First-principles data

- the gas-phase protolysis Sn(CH3)4 + HBr → Sn(CH3)3Br + CH4: ωB97X-D3(BJ) r(Sn–Br) for the bond formed in the first product 2.49 Å, Mayer bond order of the new Sn-Br bond in the first product 0.92, Hirshfeld charge of Sn in the first product 0.51 e, H–C internuclear separation for the new bond in the second-listed product 1.10 Å, Mayer bond order of the new H-C bond in the second product 1.00
- Mg1 O2 Zn1 (#26), point defect Li_{i}, atomically ordered alloy: DFT (r2SCAN) Q_Bader(Li), q = +1 0.88 e
- OH-terminated SiO2(101) (α-cristobalite, single silanols, 4.9 OH nm⁻²), etch step (*NH)2(*O)SiF + HF(g) + NH3(g) → (*NH)2SiF2 + *OH + NH3(g) (HF breaking the Si-O back bond, with NH3 as the proton's relay; NH in place of two of the site's O neighbours), periodic slab with a lateral area of 1.63 nm²: r2SCAN+rVV10 highest occupied level of the slab relative to the vacuum level before reaction -7.33 eV, slab LUMO energy vs. vacuum before the reaction step -1.48 eV, vacuum-referenced energy of the slab's highest occupied state after reaction and desorption of any volatile product -7.15 eV, lowest unoccupied energy level of the slab relative to vacuum after the reaction step and removal of any gaseous product -1.35 eV
- monoclinic ZrO2, Ta_{Zr}–Al_{Zr} pair, most favourable atomic arrangement for each defect charge: DFT (r2SCAN) (remark: its two charges lie on unlike sites or axes; not checked against measurements) acceptor level (1-/0) above Ev 4.07 eV, ∂(ε(0/-1) − E_VBM)/∂P 16 meV/GPa, ∂(E_CBM − ε(0/-1))/∂P -15 meV/GPa
- rhombohedral Bi2Se3, point defect Ba_{Bi}, μi = μi(pure element) for every species: hybrid DFT (HSE06) (remark: not checked against measurements) formation energy with the Fermi level at midgap -2.90 eV, most stable charge state with the Fermi level at midgap -1 e, formation energy at the VBM for charge state +1 -2.63 eV, formation energy at the VBM for charge state -1 -2.48 eV
- Rh(CH2CHCH2)(CO)* → Rh(CO)* + CH2CHCH2* on AlCl-precovered (4.9 nm⁻²) Al/Rh-terminated RhAl(110), simulation cell of 1.01 nm² in the surface plane: harmonic transition-state theory on r2SCAN+rVV10//rev-vdW-DF2 (remark: the same calculation in rev-vdW-DF2 missed its lab check on clean surfaces' barriers) base-10 logarithm of the per-site reverse rate constant in s⁻¹ at 300 °C and unit coverages 3.7
- HfN (100) surface, bare before adsorption, with 14.7 × 10¹⁴ F atoms/cm² adsorbed, reaction HF(g) → F(surface) + 1/2 H2(g), lateral cell area of 0.81 nm²: RPBE//r2SCAN+rVV10 (remark: not checked against measurements; a rebuilt layer, which a real surface needn't reach; r2SCAN+rVV10's magnetism here may be an artefact) average reaction energy from zero to this coverage -1.69 eV
- amorphous In-Ga-Zn-O (In:Ga:Zn = 3:2:1), In atom (with a share of the trapped electrons; neighbours O at 2.16, 2.19, 2.26 and 2.38 Å; nearest metal In at 3.12 Å; 3.23 Å from the defect) at interstitial H (charge -1; as a hydroxyl; nearest metals Ga at 2.5 Å, In at 2.6 Å, Zn at 2.6 Å, Zn at 3.0 Å and In at 3.1 Å): LAK ΔSCF on r2SCAN geometries (remark: not checked against measurements; a learned potential made the glass; it may ionize in a larger cell; metals trap two of the electrons, and in HSE06 such forms are almost never as stable as charge +1; includes a lasting rearrangement of the glass; without the cell's charged background, about 0.2 eV higher per unit of positive charge) In 3d binding energy relative to the average for indium in the defect-free film -0.45 eV
- Ag_i point defect near the interface of a-HfO2 on a-InGaZn4O7, a-InGaZn4O7, 3.7 Å from interface 2, bonding 4 O (charge +5) / 3 O + 3 Zn (charge +1): hybrid DFT (HSE06) (remark: one site in one model; includes a wider rearrangement of the stack; involves a charge at which the stack's own anions bond to each other; the defect moves or rebonds away from this site; its depth differs with its charge) effective U for charge state +3 0.71 eV, effective U for charge state +2 -0.81 eV
- a-GaZnO (Ga:Zn = 1:1), 36 Zn atoms, pristine structure from quench run 8: r2SCAN with semicore states (remark: such values missed their lab check; a learned potential made the glass) all-site mean magnitude of C_Q (eQV_zz/h) for ⁶⁷Zn 21.9 MHz, mean absolute ⁶⁷Zn C_Q of the 29 ZnO4 sites 22.0 MHz, mean absolute ⁶⁷Zn C_Q of the 7 ZnO5 sites 21.5 MHz
- metal-ferroelectric-metal stack of (001)-oriented P4mm PbZr0.5Ti0.5O3 and V(001) electrodes at zero bias, 16 cation planes thick, ending in (Zr,Ti)O2 below and PbO above, ordered alloy, bcc V strained to fit the film, single domain, polarized toward the top interface, planes counted from the interface that the polarization points away from: r2SCAN+rVV10 (remark: not checked against measurements; the electrode is strained by up to 5.3%) layer-resolved density of states at EF for cation layer 1 0.11 per eV per cation, layer-resolved density of states at EF for cation layer 2 0.0031 per eV per cation, layer-resolved density of states at EF for cation layer 3 0.0048 per eV per cation, layer-resolved density of states at EF for cation layer 4 0.00011 per eV per cation, layer-resolved density of states at EF for cation layer 5 0.00018 per eV per cation, layer-resolved density of states at EF for cation layer 6 4.9e-06 per eV per cation
- Si0.5Ge0.5(100)-2×1 with one H per dimer atom, post-replacement of 0.8 H/nm² with F, removal of one surface atom as SiF(g), lateral cell area of 1.23 nm²: RPBE//r2SCAN+rVV10 (remark: not checked against measurements; an upper bound; one random arrangement of the alloy) energy of removal at the most favourable site found, using surface ligands where any are needed 4.57 eV